Formula & Symmetry & Case & Method & Result \\
\hline
monoclinic HgAl$_2$Si$_3$As$_4$ & C2, monoclinic & - & G0W0 with spin-orbit coupling & theoretical band gap 1.82 eV \\
trigonal ordered AgRh$_2$Ir$_3$Sb$_4$Te$_{3.5}$Se$_{4.5}$ & P3, trigonal & - & r2SCAN+rVV10 & volume 21.4 Å³/atom \\
hexagonal ordered Ba$_{0.5}$Ca$_{0.5}$Ag$_2$ & P6/mmm, hexagonal & - & r2SCAN meta-GGA & formation energy -0.29 eV/atom \\
orthorhombic Pb$_4$Sn$_2$Sb$_2$O$_{13}$ & C222$_1$, orthorhombic & temperature: 300 & Boltzmann equation in r2SCAN & mean lattice thermal conductivity at 300 K by the Boltzmann equation in r2SCAN 1.31 W/(m K); lattice thermal conductivity in its worst direction at 300 K by the Boltzmann equation in r2SCAN 1.24 W/(m K); ratio of the best direction's lattice thermal conductivity to the worst's at 300 K by the Boltzmann equation in r2SCAN 1.15; mean width of the phonons, as a share of their frequency, in r2SCAN at 300 K 4.2 %; share of the lattice thermal conductivity that is tunnelling between modes in r2SCAN at 300 K 48 % \\